## Rb2PdSeS [C2/m]
DFT (LDA) results
hole effective mass m_h* harmonically averaged over directions: 1.308 m_e
formation energy referenced to the Immm phases of Rb2PdS2 and Rb2PdSe2: 5.036 meV atom⁻¹

## Sn5SSe2Te2 [R3m]
hybrid DFT (HSE06) results
hole effective mass m_h* harmonically averaged over directions: 0.148 m_e

## Ag2HfCl6 [P-31m]
vdW-DF2 results
remark: doubtful
hole effective mass m_h* harmonically averaged over directions: 1.929 m_e

## Ca2HgO3 [R-3m]
r²SCAN+D3(BJ)-ATM results
hole effective mass m_h* harmonically averaged over directions: 1.134 m_e

## Na2HgBr4 [Cmmm]
DFT (r2SCAN) results
remark: doubtful
hole effective mass m_h* harmonically averaged over directions: 1.659 m_e

## Nb2O2IBr3 [P1]
r²SCAN+D3(BJ)-ATM results
remark: doubtful
hole effective mass m_h* harmonically averaged over directions: 5.131 m_e

## Be2MgHgSe4 [I-4]
DFT (r2SCAN) results
hole effective mass m_h* harmonically averaged over directions: 0.377 m_e

## Ca3AsFBr2 [P4/mmm]
TM results
hole effective mass m_h* harmonically averaged over directions: 0.369 m_e

## Zr2S4Br3Cl [P1]
rVV10 results
hole effective mass m_h* harmonically averaged over directions: 1.651 m_e
Hill shear modulus: 13.35 GPa
VRH Young's modulus: 33.87 GPa
VRH Poisson's ratio: 0.269

## Cd5S4Se [Cm]
DFT-PBEsol results
hole effective mass m_h* harmonically averaged over directions: 0.251 m_e
Hill shear modulus: 17.15 GPa
VRH Young's modulus: 46.93 GPa
VRH Poisson's ratio: 0.368
longitudinal wave velocity of the polycrystalline aggregate: 4.040 km/s

## Zn3S2Te [I-4m2]
GLLB-SC results
remark: doubtful
hole effective mass m_h* harmonically averaged over directions: 0.499 m_e

## Ag2In2Te3Se [C2]
hybrid DFT (HSE06) results
hole effective mass m_h* harmonically averaged over directions: 0.206 m_e
formation energy referenced to the I-42d phases of AgInTe2 and AgInSe2: 6.643 meV atom⁻¹

## Cs6Au4BrCl [I4/mmm]
WC results
hole effective mass m_h* harmonically averaged over directions: 0.387 m_e

## CsNbO3 [R3m]
LDA (VWN) results
remark: doubtful
hole effective mass m_h* harmonically averaged over directions: 2.150 m_e

## CaSn2O5 [C2/c]
DFT (r2SCAN) results
hole effective mass m_h* harmonically averaged over directions: 2.205 m_e

## Rb4AuHCl2 [P2/m]
DFT (r2SCAN) results
remark: doubtful
hole effective mass m_h* harmonically averaged over directions: 3.960 m_e